{"formula": "the gas-phase dissociative ionization e⁻ + SiMe(OMe)2 → Si(OMe)2⁺ + CH3 + 2 e⁻", "xc": "B2GP-PLYP-D3(BJ)//ωB97X-D3(BJ)", "remark": "not checked against measurements", "thermochemical onset at 0 K [eV]": 10.09}
{"formula": "gas-phase dipolar dissociation e⁻ + S₂F₂ → SF⁺ + SF⁻ + e⁻", "case": "parent molecule: disulfur difluoride", "xc": "r²SCAN-D4//ωB97X-D3(BJ)", "remark": "not checked against measurements", "thermochemical onset at 0 K [eV]": 11.43}
{"formula": "gas-phase dissociative ionization e⁻ + Y(tBu)Cl2 → Y(tBu)Cl + Cl⁺ + 2 e⁻", "xc": "r²SCAN-D4//ωB97X-D3(BJ)", "remark": "not checked against measurements", "thermochemical onset at 0 K [eV]": 18.39}
{"formula": "gas-phase dissociative electron attachment e⁻ + Ir(iPr-amd)(CO) → Ir(CO)⁻ + iPr-amd", "case": "iPr-amd: N,N'-diisopropylacetamidinato", "xc": "ωB97M-V//ωB97X-D3(BJ)", "remark": "not checked against measurements", "thermochemical onset at 0 K [eV]": 2.71}
{"formula": "the gas-phase dissociative ionization e⁻ + Ge(dmamp)2 → Ge(dmamp) + dmamp⁺ (rearranged) + 2 e⁻", "case": "dmamp: 1-dimethylamino-2-methyl-2-propoxo", "xc": "ωB97M-V//ωB97X-D3(BJ)", "remark": "not checked against measurements", "thermochemical onset at 0 K [eV]": 8.84}
{"formula": "ionizing collision of an electron with a free NH₂Br molecule producing NHBr + H⁺ + 2e", "xc": "CCSD(T)//ωB97X-D3(BJ)", "remark": "not checked against measurements", "thermochemical onset at 0 K [eV]": 17.55}
{"formula": "the gas-phase ion-pair formation e⁻ + InMe(SH) → InMe⁺ + SH⁻ + e⁻", "xc": "r²SCAN-D4//ωB97X-D3(BJ)", "remark": "not checked against measurements", "thermochemical onset at 0 K [eV]": 7.04}
{"formula": "the gas-phase ion-pair formation e⁻ + SiS2 → SiS⁺ + S⁻ + e⁻", "xc": "ωB97M-V//ωB97X-D3(BJ)", "remark": "not checked against measurements", "thermochemical onset at 0 K [eV]": 11.46}
{"formula": "gas-phase dissociative ionization e⁻ + Co(CO)(NO)(SMe2) → Co(NO)(SMe2)⁺ + CO + 2 e⁻", "xc": "B2GP-PLYP-D3(BJ)//ωB97X-D3(BJ)", "remark": "not checked against measurements; a ground state's spin is unsure", "thermochemical onset at 0 K [eV]": 8.25}
{"formula": "dissociative ionization of gaseous VS by electron impact to form V⁺ + S + 2 e⁻", "xc": "CCSD(T)//ωB97X-D3(BJ)", "remark": "not checked against measurements; a large triples correction", "thermochemical onset at 0 K [eV]": 11.20}
{"formula": "gas-phase dissociative ionization e⁻ + FeCp(NH2) → FeCp + NH2⁺ + 2 e⁻", "xc": "ωB97M-V//ωB97X-D3(BJ)", "remark": "not checked against measurements; a ground state's spin is unsure", "thermochemical onset at 0 K [eV]": 14.88}
{"formula": "the gas-phase ion-pair formation e⁻ + SeOF → SeO⁺ + F⁻ + e⁻", "xc": "CCSD(T)//ωB97X-D3(BJ)", "remark": "not checked against measurements", "thermochemical onset at 0 K [eV]": 9.93}